{"formula": "rhombohedral MgZrO₃", "sg": "R3̄", "case": "ion: H, by: interstitial, directions: 3", "xc": "a learned potential (on structures that it relaxed and DFT didn't)", "migration barrier for interstitial H in all three directions, by a learned potential [eV]": 0.628}
{"formula": "tetragonal Sr₂GaTaO₆", "sg": "I4/m", "case": "ion: H, by: interstitial, directions: 3", "xc": "a learned potential (on structures that it relaxed and DFT didn't)", "migration barrier for interstitial H in all three directions, by a learned potential [eV]": 0.57}
{"formula": "ScVO3", "sg": "Ibca", "case": "ion: H, by: interstitial, directions: 3", "xc": "a learned potential (on structures that it relaxed and DFT didn't)", "migration barrier for interstitial H in all three directions, by a learned potential [eV]": 0.922}
{"formula": "cubic Sc₃Al₅O₁₂", "sg": "Ia3̄d", "case": "ion: H, by: interstitial, directions: 3", "xc": "a learned potential (on structures that it relaxed and DFT didn't)", "migration barrier for interstitial H in all three directions, by a learned potential [eV]": 0.743}
{"formula": "orthorhombic CrTaO₄", "sg": "Cmmm", "case": "ion: H, by: interstitial, directions: 3", "xc": "a learned potential (on structures that it relaxed and DFT didn't)", "migration barrier for interstitial H in all three directions, by a learned potential [eV]": 1.482}